| compound | symmetry | case | theory | remark | result |
|---|---|---|---|---|---|
| aqueous ligand substitution [MoO2F(OH)(H2O)2] + HF → [MoO2F2(H2O)2] + H2O | - | - | r2SCAN-D4/SMD//B3LYP-D4 with 12 explicit outer waters | not checked against measurements, and ωB97M-V/SMD's mean absolute error on binding constants is 1.8 log units | logarithm of the equilibrium constant (log_10 K) at 25 °C 0.8 |
| dissociative electron attachment to gas-phase SiCl2(AsH3) producing SiCl2⁻ and AsH3 | - | - | PBE0-D3(BJ)//ωB97X-D3(BJ) | not checked against measurements | reaction threshold energy from thermochemistry at 0 K -0.97 eV |
| cubic GaAs | - | As–vacancy defect pair (As_Ga–V_Ga), charge -1 | r²SCAN | such values missed their lab check; one k-point can split like atoms by about 0.3 eV | initial-state As 3d core-level binding energy shift relative to the pristine crystal for an atom 1.2 Å from the defect center 0.09 eV; initial-state As 3d core-level binding energy shift relative to the pristine crystal for an atom 2.0 Å from the defect center 1.78 eV; initial-state As 3d BE shift vs. the perfect crystal (avg. of 2 atoms, 3.0 Å from defect center) -0.92 eV; initial-state As 3d BE shift vs. the perfect crystal (avg. of 2 atoms, 3.2 Å from defect center) 0.52 eV; initial-state As 3d core-level binding energy shift relative to the pristine crystal for an atom 3.9 Å from the defect center -0.78 eV; initial-state As 3d core-level binding energy shift relative to the pristine crystal for an atom 4.3 Å from the defect center 0.55 eV |
| fluorine-on-oxygen substitutional defect in amorphous indium-gallium-zinc oxide (In:Ga:Zn molar ratio of 2:1:1) | - | at an O site originally bonded to Zn at 1.91 Å, Zn at 1.95 Å, In at 2.13 Å, In at 2.14 Å | HSE | a learned potential made the glass; not checked against measurements; one site in one model; may include the glass's own relaxation; includes a lasting rearrangement of the glass | (1+/1−) CTL below the CBM -0.56 eV |
| bare TiN(100) | - | inhibitor layer of pivalic acid (bound by tBuCOOH → C5H9O2* + ½ H2), 1.78 nm² cell | optB88-vdW//r2SCAN+rVV10 | r2SCAN+rVV10 missed its lab check on layers' densities and losses; its electronic state is in doubt | reaction energy per molecule for raising the grafting density from 0 to 0.6 nm⁻² -2.52 eV; reaction energy per molecule for raising the grafting density from 0.6 to 1.1 nm⁻² -2.61 eV; reaction energy per molecule for raising the grafting density from 1.1 to 1.7 nm⁻² -2.72 eV; reaction energy per molecule for raising the grafting density from 1.7 to 2.2 nm⁻² -2.77 eV; reaction energy per molecule for raising the grafting density from 2.2 to 2.8 nm⁻² -2.87 eV; reaction energy per molecule for raising the grafting density from 2.8 to 3.4 nm⁻² -2.26 eV |
| CO adsorbate on Pt(111) | - | - | detailed balance with unit sticking on optB88-vdW//rev-vdW-DF2 | the same calculation in rev-vdW-DF2 missed its lab check on binding energies | lg(k_des/s⁻¹) at T = 200 °C -2.6; lg(k_des/s⁻¹) at T = 300 °C 0.7; lg(k_des/s⁻¹) at T = 400 °C 2.9 |
| Fe(OH)2(H2O)4⁺ (aq) | - | distorted octahedral, sextet | ωB97M-V/SMD//B3LYP-D4 with no outer waters | - | Wiberg bond order of the Fe–hydroxide bond 0.60; lowest Fe–OH2 Wiberg bond index 0.14; Fe–H₂O Wiberg bond order (highest value) 0.18 |
| pristine Ru(0001) | - | MoO2Cl2 adsorbed on a full inhibitor layer of ethanol (bound by EtOH → C2H5O* + ½ H2; 5.7 per nm²), less one molecule per cell,, 1.57 nm² cell | r2SCAN+rVV10 | it binds more strongly between the inhibitors; the adsorbed precursor is ionized, so this holds only at about one per cell | d_min(O_molecule–H_inhibitor) 2.37 angstrom; precursor Mo height relative to the top of the undisturbed layer (highest heavy atom) 2.2 angstrom; net Bader charge of the adsorbed molecule -0.43 e |
| 8-formula-unit SrTiO3 perovskite supercell with 4 Ca substituted for Sr | - | one quasi-random cell, (110) film at 0% biaxial strain, space group Pm, pseudocubic axes a ≤ b | PBEsol on r2SCAN+rVV10 geometries | this method missed its lab check; for one orientation of the dopants | clamped-ion permittivity ε_∞,a 6.09; b-axis optical permittivity 5.58; ε_∞ along c 6.09 |
| the gas-phase dissociative ionization e⁻ + MnI3 → MnI2⁺ + I + 2 e⁻ | - | - | r2SCAN-D4//ωB97X-D3(BJ) | not checked against measurements; includes a large, rough spin-orbit shift | reaction threshold energy from thermochemistry at 0 K 10.32 eV |
| interstitial-type H defect near the interface of a monoclinic HfO2(001) layer on non-crystalline SiO2 | - | 6.3 Å into the amorphous SiO2 from interface 1, bonded to 1 O at charge +1, bonded to 1 Si at charge -1 | HISS | one site in one model; a metastable level in HSE06; the same calculation in HSE06 missed its lab check | height of the +1/0 charge-state transition level above the valence band maximum of monoclinic HfO2 5.18 eV |
| GaN | P63mc | (0001) I3 (T2) stacking fault, repeated every 52 Å | r²SCAN | not checked against measurements | calculated band-gap shrinkage 0.063 eV; ΔE_v relative to the perfect crystal 0.033 eV; CBM shift relative to the perfect crystal -0.030 eV |
| reaction SiCl2F2* → SiCl2F* + F* on Ru/Si-terminated CsCl-type RuSi(110) | - | - | rev-vdW-DF2 | this method missed its lab check; DFT didn't follow the whole path | activation barrier relative to the adsorbed reactant 0.83 eV; saddle-point energy with respect to the gaseous reactant 0.50 eV |
| pristine Cu(100) | - | inhibitor layer of (dimethylamino)trimethylsilane (bound by SiMe3(NMe2) → SiC5H14N* + ½ H2), 1.01 nm² cell | rev-vdW-DF2//r2SCAN+rVV10 | r2SCAN+rVV10 missed its lab check on layers' densities and losses; the full layer is unfavourable at 200 °C and 100 Pa | reaction energy per molecule for raising the grafting density from 1 to 2 nm⁻² 0.02 eV |
| gas-phase reaction Sn(NEt2)4 → Sn(NEt2)3 + NEt2 | - | - | PBE0-D3(BJ) | - | d(Sn-N) to the leaving ligand in the reactant 2.047 angstrom; sum of Wiberg-Mayer bond orders to the leaving ligand 0.76; relaxed bond stiffness (inverse compliance) of the bond being cleaved 237 N/m; sum of Bader atomic charges over the leaving ligand in the reactant -0.53 e; electronic bond dissociation energy without fragment relaxation 267 kJ/mol |
| amorphous indium zinc oxide with an atomic In:Zn ratio of 1:1 | - | O atom (bonded to 2 In and 1 Zn; 3.79 Å from the defect) at an O vacancy (charge 0; the missing O was bonded to 3 In and 1 Zn; nearest metals Zn at 1.9 Å, In at 2.1 Å, In at 2.2 Å, In at 2.7 Å and Zn at 3.3 Å) | LAK on r2SCAN geometries | such values missed their lab check; a learned potential made the glass; the structure isn't a minimum in HSE06; it may ionize in a larger cell; the sign means little, as η is near 1 | ¹⁷O quadrupolar coupling constant C_Q 3.42 MHz |
| the reaction cyclo[C(CH2CH3)(SiH3)CHCHCHCH]* → (EtCp)* + SiH3* on Ni-terminated δ-Ni2Si(100) (axes b < a < c) | - | - | r2SCAN+rVV10//rev-vdW-DF2 | the same calculation in rev-vdW-DF2 missed its lab check; it probably has a faster way to split | activation barrier relative to the adsorbed reactant 1.23 eV; saddle-point energy with respect to the gaseous reactant -2.26 eV |
| NH3 adsorbed on the hydroxylated (10-10) surface of wurtzite ZnO carrying 3.0 terminal OH, 3.0 bridging OH and 3.0 H2O per nm² | - | coverage 0.75 per nm², intact | RPA@PBEsol//r2SCAN+rVV10 | not checked against measurements | electronic adsorption energy ΔE_ads, exothermic negative -0.38 eV |
| cyclo-C(CH3)CH2CH2CH2CH2_ads at the Rh(211) surface | - | - | RPBE//rev-vdW-DF2 | the same calculation in rev-vdW-DF2 missed its lab check | formation energy w.r.t. CH4(g) + H2(g) 5.63 eV |
| reaction NiCp(NO)* → Ni(cyclo[CCHCHCHCH])(NO)* + H* on Ni/Si-terminated NiSi(111) | - | - | rev-vdW-DF2 | this method puts whole depositions too far uphill | ΔE_r (each adsorbed species calculated separately) -0.09 eV |
| terbium-doped tetragonal HfO2 (space group P42/nmc) with Tb on 12.5% of its cation sites and compensating vacancies on 3.12% of its O sites | - | stress-free, one quasi-random Hf28Tb4O62 cell | r2SCAN+rVV10 | the tetragonal cell is distorted, and is tetragonal only on average | mean Bader net atomic charge on terbium 2.22 e; mean Bader net atomic charge on hafnium 2.73 e; mean Bader net atomic charge on oxygen -1.38 e |
| alpha-quartz SiO2 | P3221 | N on O's site, charge 0, C1 symmetry | r²SCAN | - | mean N–Si distance (defect N to 2 Si neighbours) 1.704 angstrom; net integrated spin magnetization 1 μB |
| AlN(10-10) fully covered with Al–NH2 and N–H groups (one adsorbate per top-layer Al or N) | - | band of the antisymmetric C-H stretch of CH3 bonded to C (6 modes per cell) at the reacting site after the step N-H* + Hf(NEtMe)4 → N-Hf(NEtMe)3* + HNEtMe, 0.9 nm² cell | r2SCAN+rVV10 | noisy force constants; the product may have lower forms | ω_harm (lowest mode of the band) 3078 cm⁻¹; maximum harmonic wavenumber among the band's modes 3102 cm⁻¹ |
| gas-phase reaction cyclo[CH(CH2CH3)CH2CH2CH2CH2CH2] → cyclo[C(CH2CH3)CH2CH2CH2CH2CH] + H2 | - | - | rev-vdW-DF2//PBE0-D3(BJ) | not checked against measurements | ΔH_298K of reaction 101.0 kJ/mol |
| gaseous CH2CHO | - | name: vinoxy radical | ωB97M-V//ωB97X-D3(BJ) | - | EA_ad 1.78 eV |
| the intermediate in the aqueous cleavage of the Si-H bond of Si(OSiH3)(SiH3)(OH)-H (a cluster model of silicon with oxygen) by F⁻ | - | 3 further explicit waters, etchant at 1 mol/L, associative path; at this point: adduct | ωB97M-V/SMD//B3LYP-D4 | - | Wiberg bond index (WBI) for the Si-H bond to the departing group 0.83; partial charge on the central Si from IAO population analysis 1.28 e; IAO charge on the leaving H -0.23 e; Si–F Wiberg index for the newly created bond 0.44 |
| gas-phase dissociation iPr-fmd⁻ → (CH3)2CHNCNCH(CH3)2⁻ + H | - | parent molecule: the neutral radical of the N,N'-diisopropylformamidinato ligand | ωB97M-V//ωB97X-D3(BJ) | not checked against measurements | dissociation energy D_0 3.88 eV |
| fcc Ir(001) junction with an F areal density of 6.8 × 10¹⁸ m⁻² between the two Ir leads | - | listed from the bottom up, close-packed rows parallel | r²SCAN | an idealized interface; a lower structure may exist | average Bader charge per F atom in the interlayer -0.59 e; smallest distance between an fluorine atom and any iridium atom 1.99 angstrom |
| aqueous-phase Si–O bond-breaking reaction between HF and Si(OH)3-OH | - | no further explicit waters, etchant at 1 mol/L, associative path | DLPNO-CCSD(T)/CBS//B3LYP-D4 plus ωB97M-V/SMD solvation | this method missed its lab check | Gibbs free energy barrier at 25 °C (largest rise from the reactants or any preceding minimum) 105.5 kJ/mol; log10(k_Eyring/s⁻¹) per bond at 25 °C with 1 mol/L etchant -5.7 |
| monoclinic HfO2 | P21/c | substitutional Ca impurity at the Hf site, in its lowest form at each charge | HSE | a doubtful state; not checked against measurements | lowest principal elastic dipole moment at charge 0 (positive sign: defect expands the lattice) 0.7 eV; intermediate eigenvalue of the elastic dipole tensor in charge state 0 (positive for lattice expansion) 9.6 eV; maximum eigenvalue of the elastic dipole tensor P_ij for q = 0 (positive = expansive) 16.8 eV |
| the aqueous conversion of [Ca(C2O4)(H2O)6] (dodecahedral, singlet, ligand bound by 2 carboxyl O) to [Ca(C2O4)(H2O)4] (octahedral, singlet, ligand bound by 2 carboxyl O) | - | balanced by liquid water; ligand, in any protonation state: oxalate | r2SCAN-D4/SMD//B3LYP-D4 with no outer waters | not checked against measurements | ΔG°(25 °C) 4.9 kJ/mol |
| gas-phase dissociative electron attachment e⁻ + SiMe(NH2) → Si(NH2) + CH3⁻ | - | - | B2GP-PLYP-D3(BJ)//ωB97X-D3(BJ) | not checked against measurements | reaction threshold energy from thermochemistry at 0 K 3.07 eV |